[r²SCAN] amorphous-phase InGaZnO4, O atom (bonded to 2 In, 1 Ga and 1 Zn; 2.91 Å from the defect) at an O vacancy (charge 0; the missing O was bonded to 1 In and 3 Zn; nearest metals Zn at 1.7 Å, Zn at 1.9 Å, In at 2.0 Å, Zn at 2.5 Å and Ga at 3.5 Å) (remark: such values missed their lab check; a learned potential made the glass; it may ionize in a larger cell): ¹⁷O quadrupole coupling C_Q (eQV_zz/h) = -3.54 MHz, EFG asymmetry parameter η = 0.80